formula  space group  case  method  remark  result
CuGaSeS  Cc, #9  absolute temperature 600 K  DFT-r2SCAN  -  cubic anharmonic force as a percentage of the harmonic force at classical thermal displacements 29; percent of heat-carrying phonon scattering due to four-phonon processes 20; tunnelling contribution as a percentage of thermal conductivity 5
CuVO4  Imma, #74  absolute temperature 600 K  r²SCAN+rVV10  -  isochoric heat capacity Cv 3.54 MJ/(m³ K)
ordered InAs0.5P0.5  I-42d, #122  absolute temperature 300 K  r²SCAN+rVV10  -  median mean free path of heat-carrying phonons 830 nm; median group velocity of heat-carrying phonons 2.4 km/s; median lifetime of heat-carrying phonons 380 ps
Bi7O5F11  C2  holes  r²SCAN+SOC  The holes are so heavy that they may hop rather than move in bands, which the calculation assumes  thermopower at 600 K for a doping level of 1e+18 cm⁻³ 786 μV/K; thermopower at 600 K for a doping level of 1e+19 cm⁻³ 588 μV/K; thermopower at 600 K for a doping level of 1e+20 cm⁻³ 388 μV/K; thermopower at 600 K for a doping level of 1e+21 cm⁻³ 184 μV/K
Zn2SiO4  I-42m  -  DFT-r2SCAN  signs depend on the cell's orientation  ionic contribution to the electro-optic coefficient r41 0.23 pm/V; ionic contribution to the electro-optic coefficient r63 -0.14 pm/V
botallackite (Cu2(OH)3Cl)  -  -  r²SCAN+rVV10  without LO-TO splitting  highest-frequency Γ mode without LO–TO splitting 3614 cm^-1
Pd3P2S8  P-3m1, #164  absolute temperature 300 K  r²SCAN+rVV10  -  ω at 50% κph accumulation (100 nm grains) 41 cm^-1; ω at 90% κph accumulation (100 nm grains) 220 cm^-1
ErPt2Si2  P4/nmm, #129  -  DFT-r2SCAN  -  phonon cutoff frequency 410 cm^-1; mean phonon frequency 186 cm^-1; Debye temperature ΘD based on the mean phonon frequency ⟨ω⟩ 357 K; width of the largest phonon bandgap 130 cm^-1; vibrational zero-point energy 34.6 meV atom⁻¹; specific heat at constant volume at 298 K 0.186 J/g·K
CuTiF6  P-1, #2  -  DFT-r2SCAN  -  specific heat at constant volume at 298 K 0.731 J/g·K
GeSi2As3  C2/m, #12  -  r²SCAN+rVV10  -  formation energy from the elements -0.10 eV atom⁻¹
Hg3O2Cl2  P21/c, #14  electron transport  r²SCAN+SOC  The undoped crystal's own electrons and holes change the coefficient by 10 μV/K or more up to 10¹⁸ per cm³ at 600 K and up to 10¹⁹ at 900 K, and the second set's often at heavier doping and lower temperature too. Those values hang on the gap, and on giving electrons and holes the same relaxation time. r2SCAN usually makes a gap too narrow. HSE06 gives these bands a gap of 1.29 eV  thermopower at 600 K for a doping level of 1e+18 cm⁻³ -383 μV/K; thermopower at 600 K for a doping level of 1e+19 cm⁻³ -234 μV/K; thermopower at 600 K for a doping level of 1e+20 cm⁻³ -78 μV/K
SrTeO3  P21/c, #14  -  DFT-r2SCAN  -  lattice vibrational free energy at 50 K 55 meV atom⁻¹; lattice vibrational free energy at 100 K 52 meV atom⁻¹; lattice vibrational free energy at 200 K 37 meV atom⁻¹; lattice vibrational free energy at 298 K 13 meV atom⁻¹; lattice vibrational free energy at 600 K -96 meV atom⁻¹; lattice vibrational free energy at 1000 K -298 meV atom⁻¹
CaMgF4  C2/c  -  DFT-r2SCAN  -  high-frequency relative permittivity 2.08; ionic contribution to the dielectric constant 4.96; refractive index (RI) 1.44; birefringence Δn 0.017; normal-incidence reflectivity from ε∞ 0.033; electronic polarizability αe 4.64 Å³ per formula unit
Tb7CoI12  R-3, #148  absolute temperature 600 K  r²SCAN+rVV10  -  cubic anharmonic force as a percentage of the harmonic force at classical thermal displacements 29; percent of heat-carrying phonon scattering due to four-phonon processes 12; tunnelling contribution as a percentage of thermal conductivity 24
Ba2TiSi2O8  P4bm, #100  electron transport  r²SCAN+SOC  -  maximum power factor divided by relaxation time at 300 K 7.7 ×10¹⁰ W/(m K² s); maximum power factor divided by relaxation time at 600 K 7.4 ×10¹⁰ W/(m K² s); maximum power factor divided by relaxation time at 900 K 5.8 ×10¹⁰ W/(m K² s)
NaMgBO3  C2/c  -  DFT-r2SCAN  -  theoretical bandgap 4.60 eV